Calculated properties

gaseous HSCH2CH2SH, name: 1,2-ethanedithiol / binary-encounter-Bethe (BEB) theory on Hartree-Fock orbitals with an ωB97M-V threshold (remark: not checked against measurements) / total electron impact ionisation cross-section at 10 eV: 0.135 Å² / total electron impact ionisation cross-section at 12 eV: 0.886 Å² / total electron impact ionisation cross-section at 15 eV: 2.43 Å² / total electron impact ionisation cross-section at 20 eV: 5.39 Å² / total electron impact ionisation cross-section at 30 eV: 9.44 Å² / total electron impact ionisation cross-section at 50 eV: 12.6 Å²